* Nb<sub>9</sub>Se (niobium selenide) (space group C2/m): r2SCAN+rVV10 volume per atom 18 Å^3/atom